According to r2SCAN meta-GGA, a neutral O vacancy in Sr6CaZr(BO3)6 [R-3] (site 18f at 0.04 0.87 0.15, O-rich) has a unrelaxed formation energy of 6.63 eV and a change of net moment of 0.0 μB.
At the HSE06 hybrid DFT level, Br_{O} in K₂(OH)Br [#11] shows a transition level above valence band (+1/0) of 3.56 eV, a transition level below conduction band (+1/0) of 1.62 eV, a transition level above valence band (0/-1) of 3.72 eV and a transition level below conduction band (0/-1) of 1.46 eV.
At the HSE06 hybrid DFT level, Se on Cl's site in AlICl6 [P21] (site 2a at 0.31 0.71 0.47) (remark: further charges may be stable) shows a transition level above valence band (0/-1) of 1.56 eV and a transition level below conduction band (0/-1) of 1.86 eV.
According to r²SCAN+rVV10, the (111) facet of La₃GaO [#221] (outermost layer O, subsurface La₃Ga) has a work function of 3.43 eV.